{"compound": "a-InGaZnO4 at a low density of 5.53 g/cm³", "system": "O atom (bonded to 1 Ga and 2 Zn at 1.82 to 1.98 Å), melt-quench model no. 7, without defects", "method": "DFT-r2SCAN", "remark": "such values missed their lab check; a learned potential made the glass", "quadrupole coupling C_Q of ¹⁷O [MHz]": 5.61, "field-gradient asymmetry η": 0.18}
{"compound": "amorphous Ga2O3", "system": "O atom (bonded to 3 Ga; 2.77 Å from the defect) at an O vacancy holding two H (charge +2; as one H on metal and a hydroxyl; the missing O was bonded to 3 Ga; nearest metals Ga at 1.8 Å, Ga at 1.8 Å, Ga at 2.6 Å, Ga at 3.1 Å and Ga at 3.5 Å)", "method": "LAK on r²SCAN geometries", "remark": "such values missed their lab check; a learned potential made the glass", "quadrupole coupling C_Q of ¹⁷O [MHz]": 6.06}
{"compound": "amorphous In-Ga-Zn oxide (In:Ga:Zn = 2:1:1)", "system": "O atom (bonded to 1 In, 1 Ga and 2 Zn at 1.89 to 2.14 Å), defect-free, quenched sample 6", "method": "DFT-r2SCAN", "remark": "such values missed their lab check; a learned potential made the glass", "quadrupole coupling C_Q of ¹⁷O [MHz]": 4.40, "field-gradient asymmetry η": 0.49}
{"compound": "amorphous ternary oxide containing gallium and zinc in a mole ratio of 2 to 1", "system": "O atom (bonded to 2 Ga and 1 Zn at 1.81 to 2.00 Å), melt-quench model no. 1, without defects", "method": "DFT-r2SCAN", "remark": "such values missed their lab check; a learned potential made the glass", "quadrupole coupling C_Q of ¹⁷O [MHz]": 5.20, "field-gradient asymmetry η": 0.69}
{"compound": "amorphous In-Ga-Zn oxide (In:Ga:Zn = 1:1:4)", "system": "O atom (bonded to 1 Ga and 3 Zn; 3.88 Å from the defect) at interstitial H (charge +1; as a hydroxyl; nearest metals Zn at 2.3 Å, Ga at 2.5 Å, Zn at 2.5 Å, In at 2.6 Å and Zn at 2.9 Å)", "method": "HSE06 on r²SCAN geometries", "remark": "such values missed their lab check; a learned potential made the glass; includes a lasting rearrangement of the glass", "quadrupole coupling C_Q of ¹⁷O [MHz]": -3.19}
{"compound": "amorphous ternary oxide containing indium and zinc in a mole ratio of 1 to 1", "system": "O atom (bonded to 3 In; 2.71 Å from the defect) at an O vacancy holding one H (charge +1; as H on metal; the missing O was bonded to 1 In and 3 Zn; nearest metals Zn at 1.9 Å, Zn at 2.0 Å, Zn at 2.1 Å, Zn at 2.7 Å and In at 3.0 Å)", "method": "HSE06 on r²SCAN geometries", "remark": "such values missed their lab check; a learned potential made the glass; includes a lasting rearrangement of the glass", "quadrupole coupling C_Q of ¹⁷O [MHz]": 5.10}
{"compound": "amorphous indium gallium zinc oxide with an atomic ratio of In:Ga:Zn = 3:1:1", "system": "O atom (bonded to 3 In; 3.34 Å from the defect) at an O vacancy holding two H (charge 0; as two H on metals; the missing O was bonded to 2 In and 2 Zn; nearest metals Zn at 1.9 Å, In at 2.2 Å, Zn at 2.5 Å, In at 2.5 Å and Zn at 3.0 Å)", "method": "HSE06 on r²SCAN geometries", "remark": "such values missed their lab check; a learned potential made the glass", "quadrupole coupling C_Q of ¹⁷O [MHz]": 6.39}
{"compound": "amorphous In2O3", "system": "O atom (bonded to 4 In at 2.13 to 2.50 Å) (the higher in coupling of 2 such), defect-free, quenched sample 1", "method": "r²SCAN with semicore states", "remark": "such values missed their lab check; a learned potential made the glass", "quadrupole coupling C_Q of ¹⁷O [MHz]": 1.99}
{"compound": "amorphous ternary oxide containing indium and zinc in a mole ratio of 5 to 1", "system": "O atom (bonded to 4 In at 2.10 to 2.35 Å), melt-quench model no. 1, without defects", "method": "HSE06 on r²SCAN geometries", "remark": "such values missed their lab check; a learned potential made the glass", "quadrupole coupling C_Q of ¹⁷O [MHz]": -3.23}
{"compound": "amorphous indium gallium zinc oxide with an atomic ratio of In:Ga:Zn = 1:1:2", "system": "O atom (bonded to 1 In, 1 Ga and 2 Zn at 1.88 to 2.12 Å), melt-quench model no. 2, without defects", "method": "DFT-r2SCAN", "remark": "such values missed their lab check; a learned potential made the glass", "quadrupole coupling C_Q of ¹⁷O [MHz]": -2.53, "field-gradient asymmetry η": 0.55}
{"compound": "amorphous indium gallium zinc oxide with an atomic ratio of In:Ga:Zn = 4:2:3", "system": "O atom (bonded to 2 In and 1 Zn at 2.03 to 2.21 Å), melt-quench model no. 6, without defects", "method": "DFT-r2SCAN", "remark": "such values missed their lab check; a learned potential made the glass", "quadrupole coupling C_Q of ¹⁷O [MHz]": -3.55, "field-gradient asymmetry η": 0.44}
{"compound": "amorphous ternary oxide containing gallium and zinc in a mole ratio of 5 to 1", "system": "O atom (bonded to 2 Ga and 1 Zn; 3.38 Å from the defect) at an O vacancy (charge 0; the missing O was bonded to 3 Ga; nearest metals Ga at 1.5 Å, Ga at 1.9 Å, Ga at 2.5 Å, Ga at 3.1 Å and Ga at 3.5 Å)", "method": "HSE06 on r²SCAN geometries", "remark": "such values missed their lab check; a learned potential made the glass", "quadrupole coupling C_Q of ¹⁷O [MHz]": 5.61}
{"compound": "amorphous indium gallium zinc oxide with an atomic ratio of In:Ga:Zn = 2:2:1", "system": "O atom (bonded to 3 Zn at 1.87 to 1.93 Å), melt-quench model no. 2, without defects", "method": "LAK on r²SCAN geometries", "remark": "such values missed their lab check; a learned potential made the glass", "quadrupole coupling C_Q of ¹⁷O [MHz]": 4.36}
{"compound": "amorphous ternary oxide containing indium and gallium in a mole ratio of 3 to 1", "system": "O atom (bonded to 1 In and 2 Ga; to 2 In and 2 Ga without the defect; 2.98 Å from the defect) at interstitial H (charge -1; as a hydroxyl; nearest metals In at 2.7 Å, In at 2.7 Å, In at 2.7 Å, Ga at 2.8 Å and In at 3.2 Å)", "method": "DFT-r2SCAN", "remark": "such values missed their lab check; a learned potential made the glass; metals trap two of the electrons, and in HSE06 such forms are almost never as stable as charge +1; includes a lasting rearrangement of the glass", "quadrupole coupling C_Q of ¹⁷O [MHz]": 3.90, "field-gradient asymmetry η": 0.88}
{"compound": "amorphous ternary oxide containing gallium and zinc in a mole ratio of 1 to 5", "system": "O atom (bonded to 4 Zn; 3.13 Å from the defect) at an O vacancy (charge 0; the missing O was bonded to 4 Zn; nearest metals Zn at 1.6 Å, Zn at 1.7 Å, Zn at 1.7 Å, Zn at 1.9 Å and Zn at 3.7 Å)", "method": "DFT-r2SCAN", "remark": "such values missed their lab check; a learned potential made the glass; the sign means little, as η is near 1", "quadrupole coupling C_Q of ¹⁷O [MHz]": -2.05, "field-gradient asymmetry η": 0.91}
{"compound": "amorphous ternary oxide containing indium and zinc in a mole ratio of 1 to 5", "system": "O atom (bonded to 4 Zn; 2.96 Å from the defect) at an O vacancy holding one H (charge +1; as H on metal; the missing O was bonded to 4 Zn; nearest metals Zn at 2.0 Å, Zn at 2.1 Å, Zn at 2.2 Å, Zn at 2.6 Å and Zn at 3.6 Å)", "method": "DFT-r2SCAN", "remark": "such values missed their lab check; a learned potential made the glass; includes a lasting rearrangement of the glass; the sign means little, as η is near 1", "quadrupole coupling C_Q of ¹⁷O [MHz]": 2.03, "field-gradient asymmetry η": 0.92}
{"compound": "amorphous indium gallium zinc oxide with an atomic ratio of In:Ga:Zn = 5:1:6", "system": "O atom (neighbours In at 2.09 Å (which has 4 O), In at 2.15 Å (5 O), In at 2.21 Å (5 O), In at 2.44 Å (6 O); 1.77 Å from the defect) at an O vacancy (charge +2; the missing O was bonded to 4 In; nearest metals In at 1.7 Å, In at 2.1 Å, In at 2.3 Å, In at 2.5 Å and Zn at 3.2 Å)", "method": "LAK on r²SCAN geometries", "remark": "such values missed their lab check; a learned potential made the glass; includes a lasting rearrangement of the glass", "quadrupole coupling C_Q of ¹⁷O [MHz]": -2.94, "field-gradient asymmetry η": 0.77}
{"compound": "amorphous indium gallium zinc oxide with an atomic ratio of In:Ga:Zn = 2:3:1", "system": "O atom (bonded to 2 In and 1 Ga; 3.24 Å from the defect) at an O vacancy holding two H (charge 0; as two H on metals; the missing O was bonded to 1 In and 2 Ga; nearest metals Ga at 1.8 Å, In at 2.1 Å, Ga at 2.5 Å, Zn at 3.3 Å and Ga at 3.4 Å)", "method": "DFT-r2SCAN", "remark": "such values missed their lab check; a learned potential made the glass", "quadrupole coupling C_Q of ¹⁷O [MHz]": 5.31, "field-gradient asymmetry η": 0.26}
{"compound": "amorphous indium gallium zinc oxide with an atomic ratio of In:Ga:Zn = 1:2:1", "system": "O atom (bonded to 1 In and 2 Ga; 3.83 Å from the defect) at an O vacancy holding one H (charge -1; as H on metal; the missing O was bonded to 2 In and 1 Ga; nearest metals Ga at 1.6 Å, In at 1.9 Å, In at 2.3 Å, In at 3.2 Å and Zn at 3.3 Å)", "method": "DFT-r2SCAN", "remark": "such values missed their lab check; a learned potential made the glass; metals trap two of the electrons, and in HSE06 such forms are almost never as stable as charge +1", "quadrupole coupling C_Q of ¹⁷O [MHz]": 5.80, "field-gradient asymmetry η": 0.51}
{"compound": "amorphous ternary oxide containing indium and zinc in a mole ratio of 1 to 3", "system": "O atom (bonded to 2 In and 2 Zn; 3.09 Å from the defect) at an O vacancy holding one H (charge -1; as H on metal; the missing O was bonded to 1 In and 3 Zn; nearest metals In at 1.4 Å, Zn at 1.8 Å, Zn at 2.1 Å, Zn at 2.7 Å and Zn at 3.3 Å)", "method": "HSE06 on r²SCAN geometries", "remark": "such values missed their lab check; a learned potential made the glass; it may ionize in a larger cell; metals trap two of the electrons, and in HSE06 such forms are almost never as stable as charge +1; the sign means little, as η is near 1", "quadrupole coupling C_Q of ¹⁷O [MHz]": -1.64}
{"compound": "amorphous indium gallium zinc oxide with an atomic ratio of In:Ga:Zn = 2:1:2", "system": "O atom (bonded to 1 In and 2 Zn at 1.89 to 2.08 Å), melt-quench model no. 1, without defects", "method": "DFT-r2SCAN", "remark": "such values missed their lab check; a learned potential made the glass", "quadrupole coupling C_Q of ¹⁷O [MHz]": 4.54, "field-gradient asymmetry η": 0.43}
{"compound": "amorphous In-Ga-Zn oxide (In:Ga:Zn = 5:1:3)", "system": "O atom (bonded to 1 In and 3 Zn; to 2 In and 2 Zn without the defect; 3.30 Å from the defect) at an O vacancy holding one H (charge -1; as H on metal; the missing O was bonded to 2 In, 1 Ga and 1 Zn; nearest metals In at 1.8 Å, In at 1.9 Å, In at 2.7 Å, In at 3.3 Å and Ga at 3.6 Å)", "method": "DFT-r2SCAN", "remark": "such values missed their lab check; a learned potential made the glass; it may ionize in a larger cell; metals trap two of the electrons, and in HSE06 such forms are almost never as stable as charge +1", "quadrupole coupling C_Q of ¹⁷O [MHz]": -2.17, "field-gradient asymmetry η": 0.25}
{"compound": "amorphous In-Ga-Zn oxide (In:Ga:Zn = 3:2:1)", "system": "O atom (bonded to 2 In, 1 Ga and 1 Zn at 2.02 to 2.18 Å), defect-free, quenched sample 2", "method": "DFT-r2SCAN", "remark": "such values missed their lab check; a learned potential made the glass", "quadrupole coupling C_Q of ¹⁷O [MHz]": -2.97, "field-gradient asymmetry η": 0.20}
{"compound": "amorphous indium gallium zinc oxide with an atomic ratio of In:Ga:Zn = 1:3:6", "system": "O atom (bonded to 2 In, 1 Ga and 1 Zn; 3.26 Å from the defect) at an O vacancy (charge +2; the missing O was bonded to 1 In, 2 Ga and 1 Zn; nearest metals Zn at 2.3 Å, In at 2.6 Å, Ga at 2.8 Å, Ga at 2.9 Å and Ga at 3.1 Å)", "method": "DFT-r2SCAN", "remark": "such values missed their lab check; a learned potential made the glass; the sign means little, as η is near 1", "quadrupole coupling C_Q of ¹⁷O [MHz]": -3.36, "field-gradient asymmetry η": 0.94}